First-principles data

Calculations on AuCs3O in P63/mmc, no. 194 with r²SCAN yield an elastic shear modulus of 3 GPa and a Young's modulus of elasticity of 9 GPa.

Calculations on V4MgO10 in Amm2, no. 38 (temperature: 300) with Boltzmann equation in r2SCAN+U (remark: without scattering by spins) yield a κl,avg at T = 300 K from r²SCAN+U of 2.90 W/m-K and a ratio of maximum to minimum directional lattice thermal conductivity at 300 K from the Boltzmann transport equation with r2SCAN+U of 2.18.

With G₀W₀@r2SCAN, we obtain for LiNi2Si in Fm-3m a G0W0 electron lifetime at 2 eV of 5.2 fs, a G0W0 electron inelastic mean free path at 2 eV of 5.1 nm, a G0W0 electron inelastic mean free path at 5 eV of 1.9 nm, a G0W0 hole lifetime at 2 eV of 4.0 fs and a hole IMFP at 2 eV (G0W0) of 0.7 nm.

Calculations on Ni2GeO4 in Fd-3m, no. 227 with r2SCAN+U+rVV10 yield a magnetic moment of 0.00 μB/atom.